First-principles data

decomposition of adsorbed MoO(C6H6) to adsorbed MoO and adsorbed C6H6 on the Mo(110) surface / harmonic transition-state theory on r²SCAN+rVV10//rev-vdW-DF2 (remark: the same calculation in rev-vdW-DF2 missed its lab check on barriers; an adsorbate's ring lies on the surface, and has nearly left its metal; the saddle has no imaginary mode on a rigid slab) / log10 of the forward rate constant in s⁻¹ (200 °C): 5.5 / log10 of the forward rate constant in s⁻¹ (300 °C): 6.8 / log10 of the forward rate constant in s⁻¹ (400 °C): 7.6
reaction Ru(PhEt)(chd)* → Ru(PhEt)* + chd* on Ru(10-15) precovered with 11.8 H per nm², 1.69 nm² cell, PhEt: ethylbenzene, chd: 1,3-cyclohexadiene / harmonic transition-state theory on RPBE//rev-vdW-DF2 (remark: an adsorbate's ring lies on the surface, and has nearly left its metal; the barrier may be far too high, as the top wasn't joined to the reactant; no saddle, as the path falls straight to the products; may be too fast, as any rise to the separated fragments isn't counted) / log10 of the forward rate constant in s⁻¹ (200 °C): 6.4 / log10 of the forward rate constant in s⁻¹ (300 °C): 7.6 / log10 of the forward rate constant in s⁻¹ (400 °C): 8.5
MoSi2(10-11) surface reaction SiBr3Cl* → SiBr2Cl* + Br* (hexagonal crystal structure, Si-terminated slab) / harmonic transition-state theory on r²SCAN+rVV10//rev-vdW-DF2 (remark: the same calculation in rev-vdW-DF2 missed its lab check on barriers; the surface itself rearranges) / log10 of the forward rate constant in s⁻¹ (200 °C): 5.5 / log10 of the forward rate constant in s⁻¹ (300 °C): 6.8 / log10 of the forward rate constant in s⁻¹ (400 °C): 7.7 / log10 of the backward rate constant in s⁻¹ (300 °C, per site at unit coverages): -3.5 / log10 of the reaction probability per collision from the gas (300 °C): -5.9
the reaction Al(CH3)2Cl* → Al(CH3)Cl* + CH3* on Al-terminated γ-TiAl(110) precovered with 7.3 Br per nm², 1.37 nm² cell / harmonic transition-state theory on r²SCAN+rVV10//rev-vdW-DF2 (remark: the same calculation in rev-vdW-DF2 missed its lab check on clean surfaces' barriers; the surface itself rearranges; the layer has a lower arrangement that the search missed; the barrier may be too high, as the path starts above the reactants' lowest state; may include a further rebuilding of the surface; the slab's lower magnetic state isn't used; may be too fast, as any rise to the separated fragments isn't counted) / log10 of the forward rate constant in s⁻¹ (200 °C): 3.2 / log10 of the forward rate constant in s⁻¹ (300 °C): 4.6 / log10 of the forward rate constant in s⁻¹ (400 °C): 5.6